Within DFT (PBEsol), the (100) surface of NiCu (Pnma) (7.0 Å film) is found to have a mean distance to the nearest neighbour of 2.415 Å, a distance between the film's outermost nuclei of 5.294 Å and a shortest distance between two atoms of 2.376 Å.

the SnAg$_2$BeSe$_4$(100) surface (I$\bar{4}$) (slab thickness = 8.8 Å) was studied in DFT (r2SCAN), where its mean distance to the nearest neighbour equals 2.357 Å, its distance between the film's outermost nuclei equals 9.492 Å and its shortest distance between two atoms equals 2.116 Å.

Within DFT (r2SCAN), the (10-11) surface of V2Pd2C (R-3m) (4.9 Å film) is found to have a mean distance to the nearest neighbour of 2.212 Å, a distance between the film's outermost nuclei of 3.634 Å and a shortest distance between two atoms of 1.940 Å.

Within DFT (r2SCAN), the Mo$_6$Ta$_5$Zr(001) surface (Immm) (slab thickness = 6.8 Å) is found to have a mean distance to the nearest neighbour of 2.768 Å, a distance between the film's outermost nuclei of 4.606 Å and a shortest distance between two atoms of 2.734 Å.

The (100) surface of MnAgZn (P4/nmm) (4.2 Å film) was studied in DFT (PBEsol) (remark: doubtful: the cell's symmetry or starting geometry may have kept it from a lower structure), where its mean distance to the nearest neighbour equals 2.407 Å, its distance between the film's outermost nuclei equals 3.238 Å and its shortest distance between two atoms equals 1.849 Å.

Within hybrid DFT (HSE06), the ReO3-type ZrCaF$_6$(001) surface (slab thickness = 4.3 Å) is found to have a mean distance to the nearest neighbour of 2.037 Å, a distance between the film's outermost nuclei of 3.883 Å and a shortest distance between two atoms of 1.942 Å.

A (010) film of LiFePb2O6 (about 8 Å thick (on the ordered crystal's own axes), with Hf for the outermost Pb) was studied in DFT (PBEsol), where its mean distance to the nearest neighbour equals 1.889 Å, its height between the outermost atoms equals 6.484 Å and its distance from a replaced site to the nearest atom of the rest of the film equals 1.949 Å.

Within hybrid DFT (HSE06), the BiAgBaTe$_3$(010) surface (P2$_1$/m) (slab thickness = 9.0 Å) is found to have a mean distance to the nearest neighbour of 2.954 Å, a distance between the film's outermost nuclei of 8.017 Å and a shortest distance between two atoms of 2.758 Å.